| formula | symmetry | system | method | remark | result | experiment |
|---|---|---|---|---|---|---|
| In2Ga3N5 | No. 8 | neutral vacancy on the N sublattice (V_N) (site 3 of 5), 30-atom supercell, elemental reference states | DFT (r2SCAN) | - | defect formation energy 1.50 eV | - |
| KCuZrS3 | Cmcm | Pb substituting for Cu, 1 in 6 | DFT (PBE) | - | lattice constant a 3.747 Å; lattice constant b 14.54 Å; lattice constant c 10.15 Å; mean distance from the doped site to its 4 nearest neighbours 2.679 Å; change in volume per atom 4.444 % | - |
| InGaTe5 | No. 82 | - | DFT (PBEsol) | - | bulk modulus 21 GPa | - |
| GaN | - | (10-10) film, about 11 Å thick, with In for the outermost Ga | r2SCAN+D3(BJ) | - | theoretical smallest direct gap 0.629 eV | - |
| TaSnS2Se2 | No. 10 | 2D form, 2-layer | PBE+D3(BJ) | - | density of states within about 0.2 eV of the Fermi level 0.382 states/eV per atom | - |
| ScSbSe2Te | No. 160 | - | PET-OMat-S+D3(BJ) (machine-learned potential) | - | elastic constant C44 33.12 GPa; Poisson's ratio (Hill average) 0.237 | - |
| KS | No. 189 | neutral vacancy on the S sublattice (V_S) (site 2 of 2), 36-atom supercell | DFT (PBE) | - | mean outward shift of the defect site's first shell of neighbours -0.180 Å; largest shift of a host atom 0.198 Å | - |
| brookite (TiO2) | - | (010) facet, 4.6 Å slab | HSEsol | - | theoretical smallest direct gap 4.913 eV | bulk TiO2 (brookite, Pbca): band gap = 3.1 eV |
| Ge5Si7 | No. 8 | neutral vacancy on the Ge sublattice (V_Ge) (site 2 of 5), 36-atom supercell, Ge-rich conditions | SevenNet-l3i5 (machine-learned potential) | - | defect formation energy 2.56 eV | - |
| Hg2SeTe | Pmc21 | (110) surface, 3.9 Å film | DFT (PBEsol) | - | electron affinity 4.21 eV | - |
| (11-20)-oriented AgAlO2 surface | No. 194 | 4.3 Å slab | HSE06@PBE | - | theoretical smallest direct gap 2.862 eV | - |
| AuTlSe2 | I-4m2 | (100) surface, 9.2 Å film | r2SCAN+rVV10 | doubtful: it includes the strain energy of another functional's geometry | surface energy 0.17 J/m² | - |
| FePCl | No. 31 | - | hybrid DFT (HSE06) | - | theoretical band gap 2.19 eV | - |
| LiC | No. 71 | biaxially strained by -1% in the (001) plane | DFT (PBEsol) | - | theoretical widest gap near the Fermi level 3.155 eV; theoretical gap between filled and empty levels 3.155 eV | - |
| SbAs | - | (11-20) thin film, thickness ≈ 10 Å, Sn substituted for the outermost Sb | hybrid DFT (HSE06) | doubtful: this k-mesh is coarse for a metal | work function 4.69 eV | - |
| Ni4P2SbAsS4 | No. 1 | - | DFT (PBEsol) | doubtful: it includes the strain energy of another functional's geometry | energy of mixing from Ni2PAsS2 and Ni2PSbS2 in the P21 structure 6.242 meV/atom | - |